Computed values

Measurements on Cu (Fm-3m) find a plasma energy of 9.3 eV (bulk, Drude parameter). Within DFT-r2SCAN, hcp Cu (space group P6_3/mmc) is found to have a plasma frequency of 8.99 eV, a root-mean-square Fermi velocity of 10.6 ×10⁵ m/s, a λ × ρ_0 of 6.60 ×10⁻¹⁶ Ω m², a minimum plasma energy ħω_p of 8.86 eV, a highest plasma frequency ω_p in any direction of 9.23 eV and a ρ × λ (best axis) of 6.57 ×10⁻¹⁶ Ω m².
Within DFT-r2SCAN, cubic Co6Mn2C (space group Fm-3m) is found to have a plasma frequency of 3.60 eV, a root-mean-square Fermi velocity of 2.28 ×10⁵ m/s, a λ × ρ_0 of 11.3 ×10⁻¹⁶ Ω m² and a current spin polarisation P of 61 %.
tetragonal Ir2La5Sb (space group I4/mcm) was studied in DFT-r2SCAN, where its plasma frequency equals 2.18 eV, its root-mean-square Fermi velocity equals 2.62 ×10⁵ m/s, its λ × ρ_0 equals 29.3 ×10⁻¹⁶ Ω m², its minimum plasma energy ħω_p equals 1.66 eV, its highest plasma frequency ω_p in any direction equals 2.40 eV and its ρ × λ (best axis) equals 24.9 ×10⁻¹⁶ Ω m².
IrInSb (space group F-43m) was studied in DFT-r2SCAN, where its plasma frequency equals 5.66 eV, its root-mean-square Fermi velocity equals 7.89 ×10⁵ m/s and its λ × ρ_0 equals 12.4 ×10⁻¹⁶ Ω m².
CoPtSe4 (space group C2/m) was studied in r²SCAN+rVV10, where its plasma frequency equals 3.48 eV, its root-mean-square Fermi velocity equals 6.25 ×10⁵ m/s, its λ × ρ_0 equals 26.7 ×10⁻¹⁶ Ω m², its minimum plasma energy ħω_p equals 2.66 eV, its highest plasma frequency ω_p in any direction equals 4.02 eV and its ρ × λ (best axis) equals 19.9 ×10⁻¹⁶ Ω m².
monoclinic Ru3U2Si5 (space group C2/c) was studied in DFT-r2SCAN, where its plasma frequency equals 1.16 eV, its root-mean-square Fermi velocity equals 1.26 ×10⁵ m/s, its λ × ρ_0 equals 51.6 ×10⁻¹⁶ Ω m², its minimum plasma energy ħω_p equals 1.01 eV, its highest plasma frequency ω_p in any direction equals 1.33 eV and its ρ × λ (best axis) equals 45.2 ×10⁻¹⁶ Ω m².
Within DFT-r2SCAN, tetragonal PdCo2La4 (space group I-42d) is found to have a plasma frequency of 1.48 eV, a root-mean-square Fermi velocity of 2.67 ×10⁵ m/s, a λ × ρ_0 of 73.0 ×10⁻¹⁶ Ω m², a minimum plasma energy ħω_p of 1.27 eV, a highest plasma frequency ω_p in any direction of 1.57 eV and a ρ × λ (best axis) of 71.5 ×10⁻¹⁶ Ω m².
tetragonal In5PdZr (space group P4/mmm) was studied in DFT-r2SCAN, where its plasma frequency equals 4.80 eV, its root-mean-square Fermi velocity equals 7.09 ×10⁵ m/s, its λ × ρ_0 equals 16.3 ×10⁻¹⁶ Ω m², its minimum plasma energy ħω_p equals 3.41 eV, its highest plasma frequency ω_p in any direction equals 5.36 eV and its ρ × λ (best axis) equals 13.5 ×10⁻¹⁶ Ω m².
Within DFT-r2SCAN, BaMg4Sn2 (space group P42/mnm) is found to have a plasma frequency of 2.78 eV, a root-mean-square Fermi velocity of 4.41 ×10⁵ m/s, a λ × ρ_0 of 30.9 ×10⁻¹⁶ Ω m², a minimum plasma energy ħω_p of 2.51 eV, a highest plasma frequency ω_p in any direction of 2.91 eV and a ρ × λ (best axis) of 30.7 ×10⁻¹⁶ Ω m².
Hf4V3Mn5 (space group Amm2) was studied in DFT-r2SCAN, where its plasma frequency equals 1.97 eV, its root-mean-square Fermi velocity equals 2.07 ×10⁵ m/s, its λ × ρ_0 equals 28.2 ×10⁻¹⁶ Ω m², its minimum plasma energy ħω_p equals 1.87 eV, its highest plasma frequency ω_p in any direction equals 2.11 eV and its ρ × λ (best axis) equals 23.9 ×10⁻¹⁶ Ω m².
Y2CuGa2Ge (space group P-6m2) was studied in DFT-r2SCAN, where its plasma frequency equals 3.72 eV, its root-mean-square Fermi velocity equals 4.71 ×10⁵ m/s, its λ × ρ_0 equals 18.0 ×10⁻¹⁶ Ω m², its minimum plasma energy ħω_p equals 2.28 eV, its highest plasma frequency ω_p in any direction equals 4.26 eV and its ρ × λ (best axis) equals 14.1 ×10⁻¹⁶ Ω m².
monoclinic ZrNiSe2 (space group P2/m) was studied in DFT-r2SCAN, where its plasma frequency equals 1.31 eV, its root-mean-square Fermi velocity equals 3.38 ×10⁵ m/s, its λ × ρ_0 equals 103 ×10⁻¹⁶ Ω m², its minimum plasma energy ħω_p equals 1.14 eV, its highest plasma frequency ω_p in any direction equals 1.47 eV and its ρ × λ (best axis) equals 86.8 ×10⁻¹⁶ Ω m².
Within DFT-r2SCAN, tetragonal AuPd2Y (space group P4/mmm) is found to have a plasma frequency of 3.31 eV, a root-mean-square Fermi velocity of 6.50 ×10⁵ m/s, a λ × ρ_0 of 33.7 ×10⁻¹⁶ Ω m², a minimum plasma energy ħω_p of 3.27 eV, a highest plasma frequency ω_p in any direction of 3.33 eV and a ρ × λ (best axis) of 32.9 ×10⁻¹⁶ Ω m².
Within DFT-r2SCAN, tetragonal Zn2Mg6Ba (space group P4/mmm) is found to have a plasma frequency of 5.42 eV, a root-mean-square Fermi velocity of 7.58 ×10⁵ m/s, a λ × ρ_0 of 13.3 ×10⁻¹⁶ Ω m², a minimum plasma energy ħω_p of 4.68 eV, a highest plasma frequency ω_p in any direction of 5.75 eV and a ρ × λ (best axis) of 11.5 ×10⁻¹⁶ Ω m².
orthorhombic AlZn5 (space group Cmmm) was studied in DFT-r2SCAN, where its plasma frequency equals 11.15 eV, its root-mean-square Fermi velocity equals 15.7 ×10⁵ m/s, its λ × ρ_0 equals 6.40 ×10⁻¹⁶ Ω m², its minimum plasma energy ħω_p equals 10.81 eV, its highest plasma frequency ω_p in any direction equals 11.33 eV and its ρ × λ (best axis) equals 6.17 ×10⁻¹⁶ Ω m².
Within DFT-r2SCAN, tetragonal CoMnScSi2 (space group I-4m2) is found to have a plasma frequency of 3.63 eV, a root-mean-square Fermi velocity of 4.31 ×10⁵ m/s, a λ × ρ_0 of 18.0 ×10⁻¹⁶ Ω m², a minimum plasma energy ħω_p of 3.00 eV, a highest plasma frequency ω_p in any direction of 4.63 eV and a ρ × λ (best axis) of 11.8 ×10⁻¹⁶ Ω m².
Within DFT-r2SCAN, RhPd2Al3 (space group P-3m1) is found to have a plasma frequency of 6.72 eV, a root-mean-square Fermi velocity of 7.54 ×10⁵ m/s, a λ × ρ_0 of 8.78 ×10⁻¹⁶ Ω m², a minimum plasma energy ħω_p of 6.70 eV, a highest plasma frequency ω_p in any direction of 6.76 eV and a ρ × λ (best axis) of 8.78 ×10⁻¹⁶ Ω m².
Within DFT-r2SCAN, hexagonal Al4Ga2Ba3 (space group P-6m2) is found to have a plasma frequency of 1.67 eV, a root-mean-square Fermi velocity of 2.67 ×10⁵ m/s, a λ × ρ_0 of 56.2 ×10⁻¹⁶ Ω m², a minimum plasma energy ħω_p of 0.56 eV, a highest plasma frequency ω_p in any direction of 2.01 eV and a ρ × λ (best axis) of 39.9 ×10⁻¹⁶ Ω m².
Y2Co2AlSn3 (space group Cm) was studied in DFT-r2SCAN, where its plasma frequency equals 3.09 eV, its root-mean-square Fermi velocity equals 4.99 ×10⁵ m/s, its λ × ρ_0 equals 27.0 ×10⁻¹⁶ Ω m², its minimum plasma energy ħω_p equals 2.26 eV, its highest plasma frequency ω_p in any direction equals 3.69 eV and its ρ × λ (best axis) equals 19.6 ×10⁻¹⁶ Ω m².
Sc2MoNi9 (space group P4/mmm) was studied in DFT-r2SCAN, where its plasma frequency equals 2.06 eV, its root-mean-square Fermi velocity equals 2.49 ×10⁵ m/s, its λ × ρ_0 equals 37.5 ×10⁻¹⁶ Ω m², its minimum plasma energy ħω_p equals 1.00 eV, its highest plasma frequency ω_p in any direction equals 2.43 eV and its ρ × λ (best axis) equals 26.6 ×10⁻¹⁶ Ω m².
Within DFT-r2SCAN, hexagonal AuSc4C2S (space group P-6m2) is found to have a plasma frequency of 2.43 eV, a root-mean-square Fermi velocity of 3.67 ×10⁵ m/s, a λ × ρ_0 of 32.9 ×10⁻¹⁶ Ω m², a minimum plasma energy ħω_p of 1.01 eV, a highest plasma frequency ω_p in any direction of 2.89 eV and a ρ × λ (best axis) of 23.5 ×10⁻¹⁶ Ω m².
tetragonal Ir4SiP (space group P4/mmm) was studied in DFT-r2SCAN, where its plasma frequency equals 8.25 eV, its root-mean-square Fermi velocity equals 7.85 ×10⁵ m/s, its λ × ρ_0 equals 6.79 ×10⁻¹⁶ Ω m², its minimum plasma energy ħω_p equals 8.14 eV, its highest plasma frequency ω_p in any direction equals 8.30 eV and its ρ × λ (best axis) equals 6.71 ×10⁻¹⁶ Ω m².
Within DFT-r2SCAN, tetragonal CrMo2W (space group P4/mmm) is found to have a plasma frequency of 5.65 eV, a root-mean-square Fermi velocity of 6.21 ×10⁵ m/s, a λ × ρ_0 of 10.3 ×10⁻¹⁶ Ω m², a minimum plasma energy ħω_p of 5.43 eV, a highest plasma frequency ω_p in any direction of 5.76 eV and a ρ × λ (best axis) of 10.1 ×10⁻¹⁶ Ω m².
Within DFT-r2SCAN, TiNbVAl (space group F-43m) is found to have a plasma frequency of 3.22 eV, a root-mean-square Fermi velocity of 4.43 ×10⁵ m/s, a λ × ρ_0 of 21.1 ×10⁻¹⁶ Ω m² and a current spin polarisation P of -100 %.
orthorhombic Pt2La7Ge2 (space group Imm2) was studied in DFT-r2SCAN, where its plasma frequency equals 1.54 eV, its root-mean-square Fermi velocity equals 1.88 ×10⁵ m/s, its λ × ρ_0 equals 42.9 ×10⁻¹⁶ Ω m², its minimum plasma energy ħω_p equals 1.26 eV, its highest plasma frequency ω_p in any direction equals 1.85 eV and its ρ × λ (best axis) equals 33.0 ×10⁻¹⁶ Ω m².
orthorhombic GaCu3La2 (space group Fmmm) was studied in DFT-r2SCAN, where its plasma frequency equals 3.16 eV, its root-mean-square Fermi velocity equals 3.04 ×10⁵ m/s, its λ × ρ_0 equals 17.1 ×10⁻¹⁶ Ω m², its minimum plasma energy ħω_p equals 2.36 eV, its highest plasma frequency ω_p in any direction equals 3.53 eV and its ρ × λ (best axis) equals 14.2 ×10⁻¹⁶ Ω m².
Within DFT-r2SCAN, Ag4Au7Ga (space group P-1) is found to have a plasma frequency of 5.93 eV, a root-mean-square Fermi velocity of 10.0 ×10⁵ m/s, a λ × ρ_0 of 14.5 ×10⁻¹⁶ Ω m², a minimum plasma energy ħω_p of 4.91 eV, a highest plasma frequency ω_p in any direction of 6.66 eV and a ρ × λ (best axis) of 12.0 ×10⁻¹⁶ Ω m².
Within DFT-r2SCAN, orthorhombic In4AuPdEu2 (space group Amm2) is found to have a plasma frequency of 3.61 eV, a root-mean-square Fermi velocity of 4.52 ×10⁵ m/s, a λ × ρ_0 of 19.4 ×10⁻¹⁶ Ω m², a minimum plasma energy ħω_p of 3.39 eV, a highest plasma frequency ω_p in any direction of 3.90 eV and a ρ × λ (best axis) of 16.5 ×10⁻¹⁶ Ω m².
orthorhombic Zn2NiCa (space group Cmcm) was studied in DFT-r2SCAN, where its plasma frequency equals 4.87 eV, its root-mean-square Fermi velocity equals 5.53 ×10⁵ m/s, its λ × ρ_0 equals 12.6 ×10⁻¹⁶ Ω m², its minimum plasma energy ħω_p equals 3.13 eV, its highest plasma frequency ω_p in any direction equals 5.91 eV and its ρ × λ (best axis) equals 9.67 ×10⁻¹⁶ Ω m².
Within DFT-r2SCAN, orthorhombic NiCuSr2N2 (space group Pmmm) is found to have a plasma frequency of 3.02 eV, a root-mean-square Fermi velocity of 4.86 ×10⁵ m/s, a λ × ρ_0 of 26.6 ×10⁻¹⁶ Ω m², a minimum plasma energy ħω_p of 0.90 eV, a highest plasma frequency ω_p in any direction of 5.05 eV and a ρ × λ (best axis) of 9.52 ×10⁻¹⁶ Ω m².
monoclinic Tl3Cs2Sb (space group C2/c) was studied in DFT-r2SCAN, where its plasma frequency equals 2.13 eV, its root-mean-square Fermi velocity equals 4.45 ×10⁵ m/s, its λ × ρ_0 equals 55.6 ×10⁻¹⁶ Ω m², its minimum plasma energy ħω_p equals 0.46 eV, its highest plasma frequency ω_p in any direction equals 3.56 eV and its ρ × λ (best axis) equals 21.0 ×10⁻¹⁶ Ω m².
orthorhombic CuIr3Hf4 (space group Pmm2) was studied in DFT-r2SCAN, where its plasma frequency equals 3.30 eV, its root-mean-square Fermi velocity equals 3.79 ×10⁵ m/s, its λ × ρ_0 equals 18.4 ×10⁻¹⁶ Ω m², its minimum plasma energy ħω_p equals 2.84 eV, its highest plasma frequency ω_p in any direction equals 3.62 eV and its ρ × λ (best axis) equals 15.6 ×10⁻¹⁶ Ω m².